the reactant complex of the gas-phase insertion Ta(CH3)3Cl2 + GeH2 → Ta(GeH2Cl)(CH3)3Cl, singlet by ωB97M-V//ωB97X-D3(BJ) (remark: not checked against measurements) -> enthalpy relative to the separated reactants at 298 K -104.7 kJ/mol
the reactant complex of the gas-phase insertion MoI4 + SiCl2 → Mo(SiCl2I)I3, triplet by r2SCAN-D4//ωB97X-D3(BJ) (remark: not checked against measurements) -> enthalpy relative to the separated reactants at 298 K -13.4 kJ/mol